Formula, Space group, Case, Functional, Remark, Result
BaMgBiF, P4/nmm, -, PET-OMAD-S (machine-learned potential), -, modulus of rigidity (Hill average) 23.90 GPa; E_VRH 58.73 GPa; second-order elastic constant C11 87.27 GPa; second-order elastic constant C12 8.41 GPa; second-order elastic constant C13 24.15 GPa; second-order elastic constant C33 44.64 GPa
K₂H₆GeO₆, R-3, -, MACE-MPA-0 (machine-learned potential), -, modulus of rigidity (Hill average) 10.20 GPa; E_VRH 27.87 GPa; second-order elastic constant C11 50.45 GPa; second-order elastic constant C12 18.80 GPa; second-order elastic constant C13 33.36 GPa; second-order elastic constant C33 41.71 GPa
PtNiGe2Si2, R-3m, -, SevenNet-0 (machine-learned potential), -, modulus of rigidity (Hill average) 16.78 GPa; E_VRH 48.23 GPa; second-order elastic constant C11 136.3 GPa; second-order elastic constant C12 107.5 GPa; second-order elastic constant C13 128.4 GPa; second-order elastic constant C33 200.2 GPa
Rb₄AuICl₂, P2/m, -, MACE-MPA-0 (machine-learned potential), -, modulus of rigidity (Hill average) 5.93 GPa; E_VRH 15.37 GPa; VRH Poisson's ratio 0.295; vL (polycrystal) 2.362 km s⁻¹; S-wave velocity of the polycrystalline material 1.273 km s⁻¹; θD from elastic constants 122.0 K
CsRbMg2Bi2, P4mm, -, MACE-MPA-0 (machine-learned potential), -, modulus of rigidity (Hill average) 10.58 GPa; E_VRH 26.32 GPa; second-order elastic constant C11 42.79 GPa; second-order elastic constant C12 9.62 GPa; second-order elastic constant C13 9.82 GPa; second-order elastic constant C33 19.84 GPa
CsRbZn2I6, Cm, -, SevenNet-l3i5 (machine-learned potential), -, modulus of rigidity (Hill average) 2.64 GPa; E_VRH 6.64 GPa; highest phonon frequency at q = 0 for the cell used in the calculation 185.9 cm^-1; CsZnI₃–RbZnI₃ mixing energy (Cmc21 endmembers as reference) 0.597 meV/atom; VRH Poisson's ratio 0.256; vL (polycrystal) 1.479 km s⁻¹
Ba3CuN2O, P4/mmm, -, SevenNet-0 (machine-learned potential), -, modulus of rigidity (Hill average) 21.61 GPa; E_VRH 57.37 GPa; second-order elastic constant C11 77.46 GPa; second-order elastic constant C12 40.77 GPa; second-order elastic constant C13 36.01 GPa; second-order elastic constant C33 125.8 GPa
ordered ThSi₀.₂₅Ge₀.₇₅Se, C2/m, -, MACE-MPA-0 (machine-learned potential), -, modulus of rigidity (Hill average) 51.88 GPa; E_VRH 130.7 GPa; highest phonon frequency at q = 0 for the cell used in the calculation 245.7 cm^-1; VRH Poisson's ratio 0.260; vL (polycrystal) 4.307 km s⁻¹; S-wave velocity of the polycrystalline material 2.454 km s⁻¹
ordered MgSn₀.₅Ge₀.₅N₂, Pmn2₁, -, DFT-PBEsol, -, modulus of rigidity (Hill average) 70.93 GPa; E_VRH 182.3 GPa; VRH Poisson's ratio 0.285; vL (polycrystal) 7.006 km s⁻¹; S-wave velocity of the polycrystalline material 3.840 km s⁻¹
Zr3Ge3Ta2C2, Fmmm, -, PET-MAD-S 1.6 (machine-learned potential), -, modulus of rigidity (Hill average) 55.71 GPa; E_VRH 146.6 GPa; highest phonon frequency at q = 0 for the cell used in the calculation 785.4 cm^-1; VRH Poisson's ratio 0.316; vL (polycrystal) 4.856 km s⁻¹; S-wave velocity of the polycrystalline material 2.519 km s⁻¹
YScTe, P4/nmm, -, DFT-PBEsol, -, modulus of rigidity (Hill average) 37.41 GPa; E_VRH 96.28 GPa; second-order elastic constant C11 103.7 GPa; second-order elastic constant C12 68.31 GPa; second-order elastic constant C13 51.55 GPa; second-order elastic constant C33 127.0 GPa
ordered Mg₀.₂₅Cd₀.₂₅Zn₀.₅O, I-42m, -, SevenNet-l3i5 (machine-learned potential), -, modulus of rigidity (Hill average) 33.45 GPa; E_VRH 91.51 GPa; second-order elastic constant C11 140.9 GPa; second-order elastic constant C12 106.4 GPa; second-order elastic constant C13 103.9 GPa; second-order elastic constant C33 131.1 GPa
Ag₂Au₃Sn, P1, -, MACE-MPA-0 (machine-learned potential), -, modulus of rigidity (Hill average) 16.17 GPa; E_VRH 45.71 GPa; highest phonon frequency at q = 0 for the cell used in the calculation 129.5 cm^-1; Au₅Sn–Ag₅Sn mixing energy (R32 endmembers as reference) -37.33 meV/atom; VRH Poisson's ratio 0.413; vL (polycrystal) 2.848 km s⁻¹
Sn2GeSi5, Pm, -, DFT-r2SCAN, -, modulus of rigidity (Hill average) 48.26 GPa; E_VRH 118.6 GPa; VRH Poisson's ratio 0.229; Vickers hardness predicted by an empirical model 7.288 GPa; vL (polycrystal) 5.916 km s⁻¹; S-wave velocity of the polycrystalline material 3.509 km s⁻¹
Nb₃VP₄, P3m1, -, PET-OMat-S (machine-learned potential), doubtful: it relaxed to a cell whose proportions differ from the given one's by over 8%, modulus of rigidity (Hill average) 64.89 GPa; E_VRH 170.9 GPa; second-order elastic constant C11 204.3 GPa; second-order elastic constant C12 104.7 GPa; second-order elastic constant C13 146.8 GPa; second-order elastic constant C33 217.6 GPa
ordered Ge₀.₇₅Sn₀.₂₅O₂, C2/m, -, DFT-PBEsol, -, modulus of rigidity (Hill average) 117.6 GPa; E_VRH 298.9 GPa; VRH Poisson's ratio 0.271; vL (polycrystal) 7.662 km s⁻¹; S-wave velocity of the polycrystalline material 4.295 km s⁻¹
B₈P₅Sb₃, Pm, -, DFT-PBEsol, -, modulus of rigidity (Hill average) 123.7 GPa; E_VRH 286.7 GPa; VRH Poisson's ratio 0.159; Vickers hardness predicted by an empirical model 18.68 GPa; vL (polycrystal) 8.141 km s⁻¹; S-wave velocity of the polycrystalline material 5.185 km s⁻¹
PbRhF₆, R-3, -, SevenNet-l3i5 (machine-learned potential), -, modulus of rigidity (Hill average) 11.47 GPa; E_VRH 28.44 GPa; second-order elastic constant C11 28.42 GPa; second-order elastic constant C12 4.52 GPa; second-order elastic constant C13 17.30 GPa; second-order elastic constant C33 45.42 GPa
cubic BaNbO₃, -, at p = 5 GPa, PET-OMAD-S (machine-learned potential), -, modulus of rigidity (Hill average) 96.90 GPa; E_VRH 250.1 GPa; second-order elastic constant C11 376.4 GPa; second-order elastic constant C12 110.3 GPa; second-order elastic constant C44 78.20 GPa; VRH Poisson's ratio 0.290
thortveitite-type Cd₂V₂O₇, -, -, PET-OMAD-S (machine-learned potential), -, modulus of rigidity (Hill average) 26.33 GPa; E_VRH 72.07 GPa; VRH Poisson's ratio 0.368; vL (polycrystal) 5.166 km s⁻¹; S-wave velocity of the polycrystalline material 2.358 km s⁻¹; θD from elastic constants 328.4 K
B₂AsP, P-4m2, -, DFT-PBEsol, -, modulus of rigidity (Hill average) 143.8 GPa; E_VRH 329.4 GPa; highest phonon frequency at q = 0 for the cell used in the calculation 766.7 cm^-1; BP–BAs mixing energy (F-43m endmembers as reference) 15.06 meV/atom; VRH Poisson's ratio 0.145; vL (polycrystal) 9.065 km s⁻¹
LaSc₂Ga₂, I4/mmm, -, PET-OMat-S (machine-learned potential), -, modulus of rigidity (Hill average) 32.60 GPa; E_VRH 83.05 GPa; second-order elastic constant C11 82.81 GPa; second-order elastic constant C12 48.30 GPa; second-order elastic constant C13 44.37 GPa; second-order elastic constant C33 115.2 GPa
ordered SrAs₀.₂₅P₂.₇₅, P1, -, PET-OMat-S (machine-learned potential), -, modulus of rigidity (Hill average) 15.28 GPa; E_VRH 39.14 GPa; VRH Poisson's ratio 0.281; vL (polycrystal) 3.914 km s⁻¹; S-wave velocity of the polycrystalline material 2.162 km s⁻¹; θD from elastic constants 247.5 K
Ca₄CdCuO₆, C2/m, -, DFT-PBEsol, -, modulus of rigidity (Hill average) 49.36 GPa; E_VRH 128.9 GPa; highest phonon frequency at q = 0 for the cell used in the calculation 706.3 cm^-1; largest local magnetic moment (spin contribution) 0.497 μB; VRH Poisson's ratio 0.306; vL (polycrystal) 6.213 km s⁻¹